Simulation summary

According to DFT-r2SCAN, the (4 1 1) facet of Bi1 Ga15 N16 (No. 229) (remark: perhaps lowered by a distortion) has a surface energy of 0.87 J/m².

At the DFT-r2SCAN level, the (0 2 1) facet of Cs2 Te2 (No. 55) shows a surface energy of 0.19 J/m².

According to r2SCAN+rVV10, the (0 0 1) facet of F8 Mn1 Na2 (No. 62) (remark: the crystal distorts in a learned potential) has a semilocal electron affinity of 8.11 eV and a semilocal ionisation energy of 8.82 eV.

According to RPBE, the (10$\bar{1}$0) facet of tellurium (Te) (No. 152) has an adsorption energy of O by RPBE of 1.829 eV, an adsorption energy of OOH by RPBE of 4.72 eV and an adsorption energy of O less that of OOH by RPBE of -2.89 eV.